Simulation summary

crystal	symmetry	theory	net spin moment [μ_B/atom]
Ba4Mg2B3C9O15N9	P1	DFT-HSE06	0.00
Be3SiP2Se2	P-4m2	DFT-r2SCAN	0.00
Sc3ZrC3O	Pmmm	DFT-r2SCAN	0.00
ZnInGaAsPS	Cm	DFT-r2SCAN	0.00
TlPaO3	Pm-3m	HSEsol	0.00
Cr2B3	Cmcm	DFT-r2SCAN	0.00
SnGeB6	Imma	DFT-HSE06	0.00
ZnAlPSe	R3m	r2SCAN+rVV10	0.00
Pb2ZnMoO6	R3	r2SCAN+U	0.00
Cs2Pt3HfTe6	R-3m	r2SCAN+rVV10	0.00
VMoN2	P-6m2	DFT-r2SCAN	0.00
KTi2SbO6	Pma2	DFT-r2SCAN	0.00
zinc blende SnSi	-	DFT-HSE06	0.00
BiInS2	P63/mmc	r2SCAN+rVV10	0.00
LiHf4Al4C7	P-3m1	DFT-r2SCAN	0.00
Cu2Pd3O8	Pmn21	r2SCAN+U	0.00
BC	Fm-3m	DFT-r2SCAN	0.00
U8VMo2Tc	P6mm	r2SCAN+rVV10	0.00
MgCoIn	P42/mmc	DFT-r2SCAN	0.00
Ni3Sn	Fm-3m	DFT-r2SCAN	0.00
TiVB4	P6/mmm	DFT-r2SCAN	0.00
CaAg6Mg2Ge4O12	C2/m	DFT-r2SCAN	0.00
GeSi5	P-3m1	r2SCAN+rVV10	0.00
spinel Li2MoO4	-	DFT-PBEsol	0.00